Computed values

Q: What does rev-vdW-DF2 give for the CHNH* → CH* + NH* step on the Ni/Si-terminated NiSi(010) slab (bulk axes ordered b < a < c) (remark: not checked against measurements)?
A: The energy of reaction with all species adsorbed separately is -0.63 eV.